First-principles data

Ag$_{2}$AsPN$_{4}$ (space group I$\bar{4}$) was studied in DFT-HSE06 (remark: doubtful), where its hole mass (harmonic mean over directions) equals 1.347 m_e.